Computed values

- beta-Si3N4 (P63/m), Pd on Si's site, charge -3, spin 1/2, about C1 symmetry, nucleus: Pd with 4 N at 2.01 to 2.26 Å and 1 Si at 2.41 Å, part of the defect and with the most spin: HSE06 (remark: transition-metal guests' couplings missed their lab check; the orbital term is left out, and may be large) isotropic ¹⁰⁵Pd hyperfine coupling a -24.0 MHz, dipolar ¹⁰⁵Pd hyperfine coupling constant T (A∥ = A<sub>iso</sub> + 2T) 31.8 MHz